Calculated properties

PBEsol run on tetragonal Al2S2Se [I4_1md, tetragonal], neutral Al vacancy, 40-atom cell finished: net magnetic moment of the simulation cell (spin only) = 1 μB, largest atomic spin magnetic moment = 0.284 μB
r²SCAN run on 4H-SiC, Nb incorporated on the Si sublattice (site 1 of 2), 1 in 16 finished: net magnetic moment of the simulation cell (spin only) = 1 μB, largest atomic spin magnetic moment = 0.443 μB